Task: estimate the PBEsol ΔSCF on HSE06+D3(BJ) geometries result for an O atom (bonded to 1 H at 0.96 Å and 2 Hf at 2.10 to 2.16 Å; bonded to the added H; 1.1 Å into the amorphous HfO2 from the interface) at Cl on S's site with added H (charge 0; spin moment 2 μB; 0.5 Å into the monolayer MoS2 from the interface) in a stack of amorphous HfO2 on monolayer MoS2 (remark: atoms' shifts narrowly missed their lab check; one small model of the interface; the mean of any spin-split line).
Answer: ΔBE(O 1s) vs. the interior mean of defect-free amorphous HfO2 1.47 eV

Task: estimate the HSE06 ΔSCF on r2SCAN geometries result for the Ge_Ga-Al_Ga complex in β-Ga2O3 (C2/m, no. 12) (charge +1, on the Ga site with 6 O at 1.94 to 2.07 Å and the Ga site with 4 O at 1.84 to 1.87 Å, atom: O with 1 Ge at 1.77 Å, 1 Al at 1.96 Å and 1 Ga at 2.03 Å, 1.8 Å from the defect) (remark: such values missed their lab check).
Answer: ΔEB(O 1s) relative to the same site in the perfect lattice 1.10 eV and ΔEB(O 1s) relative to the perfect-crystal O site average 0.87 eV

Task: estimate the r2SCAN ΔSCF result for the V_O-Y_Zr complex in zircon-type ZrSiO4 (charge +1, atom: O with 2 Si at 1.65 to 1.75 Å and 1 Zr at 2.33 Å, 4.2 Å from the defect) (remark: such values missed their lab check).
Answer: ΔEB(O 1s) relative to the perfect crystal 1.61 eV, O 1s initial-state CLS vs. defect-free bulk 1.33 eV and final-state term of the O 1s CLS (referenced to the defect-free bulk) 0.28 eV

Q: What does PBEsol ΔSCF on r2SCAN+rVV10 geometries give for a surface O atom (bonded to H and 3 La; 0.5 Å above the adsorbate-free surface's top heavy atom) beside reacted EtSH (split into C2H5S (on La) and H (on O)) on adsorbate-free hexagonal La2O3(0001) (coverage = 0.83/nm2) (remark: its lab check passed, but had no case like this; the substrate's O line converged slowly; other products may be lower; a little less sure, as it converged slowly)?
A: The O 1s core-level shift with respect to the substrate line is 2.65 eV.

Task: estimate the HSE06 ΔSCF result for an O atom (bonded to 1 Zn at 1.94 Å and 2 Hf at 2.03 to 2.15 Å; 0.1 Å into the amorphous HfO2 from the interface) in a stack of all-amorphous HfO2-on-In3GaZn2O8 stack (remark: atoms' shifts narrowly missed their lab check; one small model of the interface).
Answer: EB − ⟨EB⟩ for O 1s (average taken inside the amorphous HfO2) -0.03 eV

Q: What does HSE06 ΔSCF give for an O atom (bonded to 3 Zn at 1.98 to 2.08 Å and 1 In at 2.15 Å; 2.9 Å from the defect's centre; 5.7 Å into the amorphous InGaZn4O7 from the interface) at an O vacancy (charge 0; 5.5 Å into the amorphous InGaZn4O7 from the interface) in a stack of all-amorphous HfO2-on-InGaZn4O7 stack (remark: atoms' shifts narrowly missed their lab check; one small model of the interface)?
A: The ΔBE(O 1s) vs. the interior mean of defect-free amorphous InGaZn4O7 is -0.31 eV.

Q: What does LAK ΔSCF on r2SCAN geometries give for an O atom (bonded to 2 W at 2.04 to 2.11 Å and 1 Hf at 2.05 Å; 3.6 Å from the defect's centre; 1.6 Å into the monoclinic HfO2(010) from the electrode's outer plane) at H on O's site (1.8 Å into the monoclinic HfO2(010) from the electrode's outer plane) in a stack of (010)-oriented monoclinic HfO2 between (110)-oriented tungsten electrodes with an additional 5.6 oxygen atoms per square nanometre (remark: atoms' shifts narrowly missed their lab check; one small model of the interface; includes a wider rearrangement of the stack)?
A: The EB(O 1s, with defect) − EB(O 1s, same atom without defect) is -1.08 eV.

Task: estimate the HSE06 ΔSCF result for an O atom (bonded to 1 H at 0.98 Å, 1 Ga at 1.85 Å and 1 Zn at 2.00 Å; bonded to the added H; 1.6 Å into the amorphous InGa3Zn2O8 from the interface) at a Ga vacancy with added H (charge 0; 1.5 Å into the amorphous InGa3Zn2O8 from the interface) in a stack of amorphous Al2O3 on amorphous InGa3Zn2O8 (remark: atoms' shifts narrowly missed their lab check; one small model of the interface; includes a wider rearrangement of the stack; atoms move off their sites).
Answer: EB(O 1s, with defect) − EB(O 1s, same atom without defect) 1.20 eV

Task: estimate the r2SCAN ΔSCF result for the point defect Ag_Hf in ordered Hf0.5Zr0.5O2 (Pc, no. 7) (polar orthorhombic phase, Hf and Zr in alternate (001) planes, charge -1, atom: O with 2 Zr at 2.06 to 2.17 Å, 1 Hf at 2.09 Å and 1 Ag at 2.58 Å, 2.6 Å from the defect) (remark: such values missed their lab check).
Answer: ΔEB(O 1s) relative to the same site in the perfect lattice -0.80 eV, ΔEB(O 1s) relative to the perfect-crystal O site average -0.57 eV, initial-state O 1s binding-energy shift with respect to the corresponding site in the pristine crystal -0.71 eV and final-state relaxation contribution to the O 1s BE shift from the perfect-lattice value at the same site -0.09 eV

Q: What does PBEsol ΔSCF on r2SCAN+rVV10 geometries give for an O atom (bonded to C and Hf, and to Al of the surface) of intact adsorbed Hf(OiPr)4 on amorphous Al2O3 with 7.2 OH per nm² (coverage 0.45 per nm²) (remark: not checked against measurements; one small patch, and a learned potential made the glass; the surface is metastable, as it has a lower form)?
A: The core-level O 1s binding-energy shift (relative to O bonded to C and Hf in gaseous Hf(OiPr)4) is -0.16 eV.

Task: estimate the r2SCAN ΔSCF on r2SCAN+rVV10 geometries result for an O atom (in C2H3O2; bonded to C; accepting 2 H bonds from O) of reacted acetic acid (split into C2H3O2 (on Zn) and H (on O)) on hydroxylated wurtzite ZnO(10-10) with 3.0 on-top OH, 3.0 μ-OH and 3.0 H2O per square nanometre (coverage = 0.75/nm2) (remark: not checked against measurements; other products may be lower).
Answer: EB(O 1s) − EB(O 1s, O bonded to C in AcOH gas) -1.74 eV, O 1s CLS in the initial-state approximation, relative to O bonded to C in isolated AcOH molecules 0.07 eV and final-state term of ΔBE(O 1s) vs. gas-phase AcOH (reference O bonded to C) -1.81 eV

Q: What does r2SCAN ΔSCF give for an O atom (neighbours Zn at 1.98 Å (which has 4 O), Zn at 2.00 Å (4 O), Zn at 2.11 Å (2 O), In at 2.11 Å (5 O); H at 2.30 Å; 2.3 Å from the defect) at an O vacancy with one H 2.3 Å away (charge -1; as H on metal; the missing O was bonded to 1 In and 4 Zn; the metals nearest to the vacant site are Zn at 1.5 Å, Zn at 1.7 Å, Zn at 2.0 Å, Zn at 2.4 Å and In at 2.4 Å) in amorphous oxide of In and Zn in the atomic ratio 1:5 (remark: not checked against measurements; a learned potential made the glass; it may ionize in a larger cell; metals trap two of the electrons, and in HSE06 such forms are almost never as stable as charge +1; without the cell's charged background, about 0.2 eV higher per unit of positive charge)?
A: The O 1s XPS binding energy shift vs. the mean over O atoms in the defect-free film is 0.20 eV.

Q: What does r2SCAN ΔSCF on HSE06 geometries give for an added O atom (bonded to 3 Ga at 1.92 to 1.95 Å; 1.4 Å into the GaN from the interface at the Ga face (0001) of GaN) at an N vacancy with added O (charge -1; 1.4 Å into the GaN from the interface at the Ga face (0001) of GaN) in a stack of SiO2 on the polar faces of GaN (remark: atoms' shifts narrowly missed their lab check; one small model of the interface; includes this model's interface dipole)?
A: The ΔBE(O 1s) vs. the interior mean of defect-free amorphous SiO2 is -1.07 eV.

Task: estimate the r2SCAN ΔSCF result for a hydroxyl's O at interstitial H (charge +1) in amorphous 2:3:1 indium-gallium-zinc oxide (remark: a learned potential made the glass; without the cell's charged background, about 0.2 eV higher per unit of positive charge; some sites aren't minima in HSE06; some sites include a lasting rearrangement of the glass).
Answer: O 1s ⟨ΔEb⟩ over 34 sites (zero at the mean O binding energy of the film without defects) 1.38 eV, O 1s core-level binding energy shift relative to the O average in the defect-free film (minimum over 34 sites) 0.88 eV, highest of 34 site-resolved oxygen 1s binding-energy shifts, with the oxygen mean in the defect-free film taken as zero 2.17 eV, average O 1s binding energy shift of the 4 O atoms coordinated by 2 Ga, with respect to the O average in the defect-free film 1.65 eV, mean O 1s binding-energy shift of the 3 sites coordinated by 2 In and 1 Zn, referenced to the mean for O in the defect-free film 1.22 eV and average O 1s binding energy shift of the 6 O atoms coordinated by 3 In, with respect to the O average in the defect-free film 1.32 eV

Q: What does r2SCAN ΔSCF on r2SCAN+rVV10 geometries give for an O atom (in CHMnO2; bonded to C and Mn) of the adsorbed product of the step O-Mn(EtCp)* + HCOOH → O-Mn(O2CH)* + EtCpH (earlier: Mn(EtCp)2 binds at O-H and loses EtCp as EtCpH) on α-cristobalite SiO2(101) surface with 4.9 single silanol groups per nm² (coverage = 0.61/nm2) (remark: not checked against measurements; the product may have lower forms)?
A: The EB(O 1s) − EB(O 1s, O bonded to C in HCOOH gas) is -0.85 eV, the O 1s CLS in the initial-state approximation, relative to O bonded to C in isolated HCOOH molecules is 0.52 eV and the final-state term of ΔBE(O 1s) vs. gas-phase HCOOH (reference O bonded to C) is -1.37 eV.

Q: What does HSE06 ΔSCF on r2SCAN geometries give for an O atom (neighbours Ga at 1.85 Å (which has 4 O), Ga at 1.92 Å (4 O), Ga at 1.97 Å (4 O); 1.42 Å from the defect) at an O vacancy (charge +2; the missing O was bonded to 3 Ga; nearest metals Ga at 2.0 Å, Ga at 2.2 Å, Ga at 2.2 Å, Ga at 3.1 Å and Ga at 3.6 Å) in amorphous oxide of Ga and Zn in the atomic ratio 5:1 (remark: not checked against measurements; a learned potential made the glass; without the cell's charged background, about 0.2 eV higher per unit of positive charge)?
A: The O 1s XPS binding energy shift vs. the mean over O atoms in the defect-free film is 0.88 eV.

Task: estimate the PBEsol ΔSCF on HSE06 geometries result for an O atom (bonded to 1 P at 1.64 Å and 1 Ge at 1.75 Å with an angle of 120°; bonded to the added P; 5.2 Å into the amorphous GeO2 from the interface) at a Ge dangling bond (backed by three O) with P in place of the Ge (charge 0; 5.1 Å into the amorphous GeO2 from the interface) in a stack of crystalline Ge(001) with a nitrided GeO2 overlayer (remark: atoms' shifts narrowly missed their lab check; one small model of the interface).
Answer: EB(O 1s, with defect) − EB(O 1s, same atom without defect) 0.27 eV, O 1s chemical shift due to initial-state effects, relative to the same atom in the defect-free system 0.30 eV and O 1s chemical shift due to final-state effects, relative to the same atom in the defect-free system -0.03 eV

Q: What does LAK ΔSCF on r2SCAN geometries give for a random atom in amorphous In-Ga-Zn oxide (In:Ga:Zn = 4:1:1) (defect-free) (remark: not checked against measurements; a learned potential made the glass)?
A: The mean O 1s binding-energy shift of the 3 sites coordinated by 2 In and 2 Zn, referenced to the mean for O in the defect-free film is 0.07 eV, the average O 1s binding energy shift of the 6 O atoms coordinated by 3 In, with respect to the O average in the defect-free film is -0.38 eV, the mean O 1s binding-energy shift of the 4 sites coordinated by 3 In and 1 Ga, referenced to the mean for O in the defect-free film is 0.38 eV, the mean O 1s binding-energy shift of the 12 sites coordinated by 3 In and 1 Zn, referenced to the mean for O in the defect-free film is -0.13 eV, the average O 1s binding energy shift of the 8 O atoms coordinated by 4 In, with respect to the O average in the defect-free film is -0.10 eV and the ΔEB(O 1s) relative to the O average in the defect-free film (mean of the 3 sites coordinated to 1 In, 1 Ga and 1 Zn) is 0.40 eV.

Q: What does r2SCAN ΔSCF on r2SCAN+rVV10 geometries give for an O atom (bonded to Mo, and to Ti of the surface) of intact adsorbed MoOCl4 on TiSi2(001) (Strukturbericht C54, clean surface) (coverage = 0.64/nm2) (remark: not checked against measurements; the thin slab distorts; the surface is metastable, as it has a lower form; partly dissociated, with a bond stretched by over 18%; at best metastable, as a reacted form is lower)?
A: The O 1s binding energy shift relative to O bonded to Mo in gas-phase MoOCl4 (work function of the adsorbate-free surface added) is -6.10 eV, the O 1s BE shift, initial-state part (adsorbate-free surface WF added, reference: O bonded to Mo in gas-phase MoOCl4) is -3.56 eV and the electronic relaxation part of the work-function-corrected oxygen 1s XPS shift vs. O attached to Mo in MoOCl4 vapour (Φ of the adsorbate-free surface added) is -2.54 eV.

Q: What does LAK ΔSCF on r2SCAN geometries give for an O atom (neighbours In at 2.12 Å (which has 5 O), In at 2.12 Å (6 O), In at 2.18 Å (6 O), Zn at 2.32 Å (5 O)) in amorphous oxide of In and Zn in the atomic ratio 5:1 (defect-free quenched configuration #7) (remark: not checked against measurements; a learned potential made the glass)?
A: The O 1s XPS binding energy shift vs. the mean over O atoms in the defect-free film is -0.28 eV.

Q: What does PBEsol ΔSCF on r2SCAN geometries give for the V_O-Al_Mg complex in rock salt MgO (charge +1, atom: O with 1 Al at 1.94 Å and 5 Mg at 2.12 to 2.26 Å, 1.9 Å from the defect) (remark: such values missed their lab check)?
A: The ΔEB(O 1s) relative to the perfect crystal is 0.76 eV.

Q: What does HSE06 ΔSCF on r2SCAN+rVV10 geometries give for an O atom (bonded to Mo) of intact adsorbed MoO2Cl2 on hydroxylated monoclinic HfO2(-111), with 2.3 terminal OH, 2.3 bridging OH and 2.3 H2O per nm² (coverage 0.76 per nm²) (remark: not checked against measurements; a bond of the surface opens)?
A: The EB(O 1s) − EB(O 1s, O bonded to Mo in MoO2Cl2 gas) is -2.35 eV.

Task: estimate the HSE06 ΔSCF result for an O atom (bonded to 3 Zr at 2.11 to 2.23 Å; 4.4 Å from the defect's centre; 3.6 Å into the amorphous ZrO2 from the other interface) at an O vacancy (charge 0; 4.1 Å into the amorphous ZrO2 from the interface) in a stack of amorphous ZrO2 on amorphous Al2O3 (remark: atoms' shifts narrowly missed their lab check; one small model of the interface; includes a wider rearrangement of the stack).
Answer: ΔBE(O 1s) vs. the interior mean of defect-free amorphous ZrO2 -0.19 eV

Task: estimate the HSE06 ΔSCF on r2SCAN geometries result for the O atom (of those within 4 Å) whose 1s level changes most at interstitial H (charge -1) in amorphous 2:1:1 indium-gallium-zinc oxide (remark: not checked against measurements; a learned potential made the glass; without the cell's charged background, about 0.2 eV higher per unit of positive charge; some sites aren't minima in HSE06; some sites include a lasting rearrangement of the glass; most sites probably have a lower form).
Answer: O 1s ⟨ΔEb⟩ over 32 sites (zero at the mean O binding energy of the film without defects) -0.41 eV, O 1s core-level binding energy shift relative to the O average in the defect-free film (minimum over 32 sites) -1.01 eV, highest of 32 site-resolved oxygen 1s binding-energy shifts, with the oxygen mean in the defect-free film taken as zero 0.54 eV and mean O 1s binding-energy shift of the 6 sites coordinated by 2 In and 1 Zn, referenced to the mean for O in the defect-free film -0.76 eV